P63/mmc Cr2AlC(0001) on P63/m Ba4Ta2O9(0001) / r2SCAN+rVV10 / minimum interfacial distance 3.49 Å / interfacial dipole 1.30 eV
hexagonal LaGa₂(0001)/ferroelectric orthorhombic ZrO₂(100) / r2SCAN+rVV10 (remark: this method failed a lab check: work of separation) / interface separation energy 1.84 J/m²